Calculated properties

Q: What does r2SCAN on HSE06 geometries give for a substitutional tellurium impurity at the oxygen site (TeO) in zinc(II) oxide (charge +1, spin 1/2, about C1 symmetry, nucleus: Zn with 3 O at 1.94 to 1.95 Å and 1 Te at 2.64 Å, 2.64 Å from the atom with the most spin)?
A: The ⁶⁷Zn electric quadrupole coupling e²qQ/h is 35.5 MHz and the Voronoi spin population of the atom is 0.058 electrons.